HSE06 run on Cu3POSe3 (Cm), F on O's site finished: transition level above valence band (+1/-1) = 0.32 eV, transition level below conduction band (+1/-1) = 0.95 eV
HSE06 run on wurtzite GaN (P63mc), Si on Ga's site (remark: further charges may be stable) finished: transition level above valence band (+1/0) = 3.17 eV [lab value: GaN (wurtzite, P63mc): defect level below the conduction band = 29 meV (for Si, donor, infrared spectroscopy)]
HSE06 run on AgIn2AsS2 (I-4m2), S vacancy finished: transition level above valence band (+2/0) = 0.35 eV, transition level below conduction band (+2/0) = 0.45 eV
r2SCAN with HSE06 band edges run on triclinic VZn2BiO6 (P-1, no. 2), Bi antisite on the Zn site, site 2i at 0.28 0.91 0.59 (remark: further charges may be stable) finished: transition level above valence band (+3/+2) = 0.90 eV
r2SCAN with HSE06 band edges run on monoclinic NbAlO4, vanadium replacing Nb finished: transition level above valence band (-1/-2) = 4.90 eV, transition level below conduction band (-1/-2) = 0.22 eV
r2SCAN with HSE06 band edges run on orthorhombic Bi2O6Se (Ccce, no. 68), vanadium replacing Bi finished: transition level above valence band (+2/0) = 1.22 eV, transition level below conduction band (+2/0) = 2.31 eV, transition level above valence band (0/-2) = 2.10 eV, transition level below conduction band (0/-2) = 1.42 eV
HSE06 run on SrGa2As2 (P2/m), O on As's site, site 2n at 0.26 0.5 0.53 finished: transition level above valence band (+1/0) = 0.24 eV, transition level below conduction band (+1/0) = 0.59 eV, transition level above valence band (0/-1) = 0.46 eV, transition level below conduction band (0/-1) = 0.37 eV
HSE06 run on stannite-type InZn2CuS4, vacancy on the S sublattice finished: transition level above valence band (+2/0) = 0.52 eV, transition level below conduction band (+2/0) = 1.53 eV